With r²SCAN on HSE06 geometries, we obtain for a missing C atom neighboring vanadium at the Si position in 4H-SiC (4H polytype, charge -2, spin 1/2, on the hexagonal site of C and the quasi-cubic site of Si, about Cs symmetry, nucleus: C with 3 Si at 1.84 to 1.86 Å and 1 V at 2.26 Å, 2.26 Å from the atom with the most spin) a net unpaired spin inside the atomic Voronoi polyhedron of 0.006 electrons.
With HSE06 ΔSCF on r²SCAN geometries, we obtain for a Ga atom (neighbours O at 1.81, 1.84, 1.85 and 1.89 Å; nearest metal Ga at 2.91 Å) in amorphous In-Ga-O with In:Ga = 1:2 (defect-free, melt-quenched sample 4) (remark: not checked against measurements; a learned potential made the glass) a Ga 2p core-level binding energy shift relative to the Ga average in the defect-free film of -0.24 eV.
Calculations on Ru(hfac)2(CO)2 adsorbed on Ru(0001) precovered with 12.6 Si per nm² (1.59 nm² cell, hfac: hexafluoroacetylacetonate) with RPBE//rev-vdW-DF2 (remark: the same calculation in rev-vdW-DF2 missed its lab check on clean surfaces; an adsorbed state may be short-lived; the layer has a lower arrangement that the search missed; the search may have missed a lower arrangement of the layer) yield an adsorption energy E_ads (negative = bound) of 1.00 eV.
Calculations on the aqueous cleavage of the Si-Si bond of Si(NH2)3-SiH3 (a cluster model of silicon-rich nitride) by HF2⁻ (3 additional explicit water molecules, 1 M etchant, associative mechanism) with LC-ωPBE-D3(BJ)/SMD//B3LYP-D4 (remark: this method missed its lab check; probably overstates the barrier, as another protonated group would leave first; a lower path may exist) yield an activation free energy at 25 °C (largest rise from the reactants or any earlier minimum) of 71.8 kJ/mol and a log10(k_Eyring/s⁻¹) per bond at 25 °C with 1 mol/L etchant of 0.2.
With binary-encounter-Bethe (BEB) theory on G0W0 levels//ωB97X-D3(BJ), we obtain for gaseous MoO(Me-amd)2 (name: bis(N,N'-dimethylacetamidinato)oxomolybdenum) (remark: not checked against measurements) a σ_ion (total, electron impact, 50 eV) of 38.0 Å², a σ_ion (total, electron impact, 70 eV) of 40.1 Å², a σ_ion (total, electron impact, 100 eV) of 39.1 Å², a σ_ion (total, electron impact, 200 eV) of 31.2 Å², a σ_ion (total, electron impact, 500 eV) of 18.4 Å² and a σ_ion (total, electron impact, 1000 eV) of 11.2 Å².
With HSE06 ΔSCF on r²SCAN+rVV10 geometries, we obtain for an O atom (in C3HCoNO4; bonded to N, and to Si of the surface) of reacted Co(CO)3(NO) (turned into C3HCoNO4 (with H from the slab, on Si)) on Si(100)-(2×1) with every dimer capped by one OH and one H, the OH groups aligned on one side of the row (coverage 0.85 × 10¹⁴ cm⁻²) (remark: not checked against measurements; the surface is metastable, as it has a lower form; other products may be lower; less sure, as electrons probably drifted into a level that the hole pulls down) an O 1s binding energy shift relative to O bonded to N in gas-phase Co(CO)3(NO) of -3.39 eV.
Calculations on a 180° wall with an (110) wall plane in the polar o-phase (Pca2_1) of Zr0.75Hf0.25O2 (with the tetragonal pattern kept and the polar layers shifted by half a cell, cations ordered with one Hf in each 12-atom cell) with DFT-PBEsol (remark: not checked against measurements) yield a ΔP across the wall (O staying in its cation tetrahedron) of 108.9 μC/cm2.
With DFT-HSE06, we obtain for the Zr_Si-C_Si complex in α-quartz SiO2 (charge -1, spin 1/2, about C1 symmetry, nucleus: O with 1 C at 1.31 Å and 1 Zr at 2.00 Å, 1.31 Å from the atom with the most spin) (remark: a lower, rearranged state exists) an integrated p spin density inside the atomic PAW sphere of 0.064 electrons.
Calculations on the Ge_Ti defect in rutile TiO2 in P42/mnm, tetragonal with DFT-r2SCAN (remark: this charge state isn't settled) yield a germanium Bader net charge at a total defect charge of +2 of 2.54 e.
With ωB97M-V//r²SCAN+rVV10, we obtain for Si2Cl6 adsorption on GaN(0001) covered by NH2 on 0.75 and NH3 on 0.25 of the top Ga atoms (coverage 0.95 per nm², reacted: split into Si2NH2Cl5 (with NH2 from the surface, unbound) and Cl (on Ga), 1 Si-Cl bond opened) (remark: not checked against measurements; the slab has an unscreened polarization field; other products may be lower) an E_ads for reactive adsorption from the gas phase (negative if exothermic) of -1.69 eV.
With PBEsol at r²SCAN's lattice, we obtain for the Sb_Si-B_Ge complex in zincblende SiGe (an ordered alloy, charge 0, C3v symmetry, local vibrational mode: the 2nd highest of 3) a vibrational wavenumber in the harmonic approximation using a cell with 64 sites and a single k point of 503 1/cm.
With DD-PBE0 on HSE06 geometries, we obtain for the v_O-S_O complex in monoclinic Ga2O3 (charge +1, spin 1/2, on the O site with 3 Ga at a mean 1.91 Å and the O site with 3 Ga at a mean 1.91 Å, about C1 symmetry, nucleus: O with 3 Ga at 1.84 to 1.95 Å, 1.86 Å from the atom with the most spin) (remark: this charge is never the stable one) a Fermi contact hyperfine coupling a_iso of ¹⁷O of -57.4 MHz, an anisotropic ¹⁷O hyperfine coupling constant b (A∥ = a + 2b) of -11.0 MHz, an electric quadrupole interaction constant eQV_zz/h of O-17 of 6.69 MHz and a net unpaired spin inside the atomic Voronoi polyhedron of 0.068 electrons.